First-principles data

Ge₂O₆Ti (#5) was studied in SevenNet-l3i5 (machine-learned potential), where its bulk elastic modulus equals 22 GPa.